Crystal & Space group & System & Theory & Remark & Work function [eV] \\
\hline
(100)-oriented AlZn$_{7}$ surface & I4/mmm & t$_{film}$ = 3.9 Å & DFT-PBEsol & doubtful & 4.23 \\